{"compound": "Gd/F co-substituted polar orthorhombic HfO₂, Gd at 12.5% of the cation sublattice and F at 6.25% of the anion sublattice", "system": "stress-free, one Hf₂₈Gd₄O₆₀F₄ SQS, monodomain, 1 = long axis, 3 = polarization direction with fluorite as the nonpolar reference", "method": "r²SCAN+rVV10", "remark": "not checked against measurements", "piezoelectric constant d33 [pm/V]": -2.3, "piezoelectric constant d31 [pm/V]": -1.4, "piezoelectric constant d32 [pm/V]": -1.6, "piezoelectric constant d15 [pm/V]": -1.6, "piezoelectric constant d24 [pm/V]": 7.6, "piezoelectric constant d33,f of a clamped film (along c) [pm/V]": -3.31}